Simulation summary

According to r2SCAN+rVV10, one Sr atom on a free-standing octahedral (1T) PtS₂ monolayer missing one S atom from the upper face and a nearest S atom from the lower face (relaxed adsorption geometry) has an electrons lost by Sr according to Bader charge analysis of 1.55 e, a μ_Sr (Hirshfeld) of 0.00 Bohr magnetons, a total spin magnetic moment of 0.0 Bohr magnetons, a r_min(Sr–S) of 2.83 Å and a r_min(Sr–Pt) of 2.90 Å.